Computed values

HgZn7S6Te2 (P3m1)
functional: PET-OMat-S+D3(BJ) (machine-learned potential)
Voigt–Reuss–Hill shear modulus: 25.14 GPa
Young's modulus E in the Hill approximation: 66.45 GPa
elastic stiffness c11: 94.83 GPa
elastic stiffness c12: 45.91 GPa
elastic stiffness c13: 39.49 GPa
elastic stiffness c33: 120.2 GPa

ordered SrMgAuSi0.5Ge1.5 (No. 5)
functional: PET-OMat-S (machine-learned potential)
Voigt–Reuss–Hill shear modulus: 36.46 GPa
Young's modulus E in the Hill approximation: 91.00 GPa
highest Γ-point phonon frequency of the simulation cell: 329.9 cm-1
enthalpy of mixing ΔH_mix from the I-4m2 end members SrMgAuSi2 and SrMgAuGe2: -1.009 meV atom⁻¹
VRH Poisson's ratio: 0.248
longitudinal wave velocity of the polycrystalline aggregate: 4.071 km s⁻¹

Ti3TaN (No. 221)
functional: SevenNet-0 (machine-learned potential)
Voigt–Reuss–Hill shear modulus: 43.37 GPa
Young's modulus E in the Hill approximation: 116.9 GPa
elastic stiffness c11: 172.8 GPa
elastic stiffness c12: 105.7 GPa
elastic stiffness c44: 51.53 GPa
VRH Poisson's ratio: 0.348

EuY2O4I (P4/mmm)
functional: r²SCAN
Voigt–Reuss–Hill shear modulus: 22.95 GPa
Young's modulus E in the Hill approximation: 61.62 GPa
elastic stiffness c11: 182.7 GPa
elastic stiffness c12: 61.04 GPa
elastic stiffness c13: 20.56 GPa
elastic stiffness c33: 80.41 GPa

Sr3VO4 (P2/c)
functional: PET-OMat-S (machine-learned potential)
Voigt–Reuss–Hill shear modulus: 59.11 GPa
Young's modulus E in the Hill approximation: 146.6 GPa
VRH Poisson's ratio: 0.240
longitudinal wave velocity of the polycrystalline aggregate: 5.881 km s⁻¹
transverse elastic wave velocity in the polycrystal: 3.439 km s⁻¹
Debye temperature from elastic wave velocities: 453.5 K

barium aluminum tantalate (No. 225)
functional: GGA-PBEsol
Voigt–Reuss–Hill shear modulus: 104.6 GPa
Young's modulus E in the Hill approximation: 261.8 GPa
VRH Poisson's ratio: 0.252
longitudinal wave velocity of the polycrystalline aggregate: 6.405 km s⁻¹
transverse elastic wave velocity in the polycrystal: 3.690 km s⁻¹

ScTiPt4Al2 (No. 123)
functional: MACE-MPA-0 (machine-learned potential)
remark: doubtful: it relaxed to a cell whose proportions differ from the given one's by over 8%
Voigt–Reuss–Hill shear modulus: 46.08 GPa
Young's modulus E in the Hill approximation: 127.2 GPa
elastic stiffness c11: 222.8 GPa
elastic stiffness c12: 127.5 GPa
elastic stiffness c13: 166.6 GPa
elastic stiffness c33: 247.5 GPa

Si5Sn (No. 156)
functional: PET-OMAD-S (machine-learned potential)
Voigt–Reuss–Hill shear modulus: 38.18 GPa
Young's modulus E in the Hill approximation: 98.02 GPa
elastic stiffness c11: 132.3 GPa
elastic stiffness c12: 49.16 GPa
elastic stiffness c13: 42.73 GPa
elastic stiffness c33: 145.4 GPa

BaCd2O3 (No. 71)
functional: LDA
Voigt–Reuss–Hill shear modulus: 38.40 GPa
Young's modulus E in the Hill approximation: 104.0 GPa
VRH Poisson's ratio: 0.355
longitudinal wave velocity of the polycrystalline aggregate: 4.705 km s⁻¹
transverse elastic wave velocity in the polycrystal: 2.233 km s⁻¹

KCdCl2Br (P4/mmm)
functional: PET-MAD-S 1.6 (machine-learned potential)
Voigt–Reuss–Hill shear modulus: 14.31 GPa
Young's modulus E in the Hill approximation: 37.47 GPa
elastic stiffness c11: 62.94 GPa
elastic stiffness c12: 19.90 GPa
elastic stiffness c13: 17.70 GPa
elastic stiffness c33: 58.69 GPa

InB3P2As2 (Amm2)
functional: MACE-MPA-0 (machine-learned potential)
Voigt–Reuss–Hill shear modulus: 33.62 GPa
Young's modulus E in the Hill approximation: 91.51 GPa
VRH Poisson's ratio: 0.361
H_V (empirical estimate): 5.076 GPa
longitudinal wave velocity of the polycrystalline aggregate: 5.760 km s⁻¹
transverse elastic wave velocity in the polycrystal: 2.686 km s⁻¹

Ti6Mn3TlIn2 (No. 65)
functional: MACE-MPA-0 (machine-learned potential)
remark: doubtful: it relaxed to a cell whose proportions differ from the given one's by over 8%
Voigt–Reuss–Hill shear modulus: 29.36 GPa
Young's modulus E in the Hill approximation: 79.95 GPa
highest Γ-point phonon frequency of the simulation cell: 226.5 cm-1
enthalpy of mixing ΔH_mix from the P4/mmm end members Ti2MnIn and Ti2MnTl: 2.416 meV atom⁻¹
VRH Poisson's ratio: 0.362
longitudinal wave velocity of the polycrystalline aggregate: 4.246 km s⁻¹

In4P3Sb (R3m)
functional: PET-OMat-S (machine-learned potential)
Voigt–Reuss–Hill shear modulus: 21.68 GPa
Young's modulus E in the Hill approximation: 56.77 GPa
elastic stiffness c11: 84.55 GPa
elastic stiffness c12: 32.10 GPa
elastic stiffness c13: 29.07 GPa
elastic stiffness c33: 97.03 GPa

VMnIrNi (No. 47)
functional: MACE-MPA-0 (machine-learned potential)
Voigt–Reuss–Hill shear modulus: 127.7 GPa
Young's modulus E in the Hill approximation: 317.6 GPa
VRH Poisson's ratio: 0.243
longitudinal wave velocity of the polycrystalline aggregate: 5.684 km s⁻¹
transverse elastic wave velocity in the polycrystal: 3.311 km s⁻¹
Debye temperature from elastic wave velocities: 468.5 K

ordered Ga1.5Al1.5BAs4 (No. 160)
functional: GGA-PBEsol
Voigt–Reuss–Hill shear modulus: 46.46 GPa
Young's modulus E in the Hill approximation: 116.6 GPa
elastic stiffness c11: 141.6 GPa
elastic stiffness c12: 45.81 GPa
elastic stiffness c13: 40.77 GPa
elastic stiffness c33: 176.8 GPa

Sc3Pt2Al (No. 71)
functional: MACE-MPA-0 (machine-learned potential)
Voigt–Reuss–Hill shear modulus: 39.58 GPa
Young's modulus E in the Hill approximation: 105.7 GPa
VRH Poisson's ratio: 0.336
longitudinal wave velocity of the polycrystalline aggregate: 4.484 km s⁻¹
transverse elastic wave velocity in the polycrystal: 2.230 km s⁻¹
Debye temperature from elastic wave velocities: 278.2 K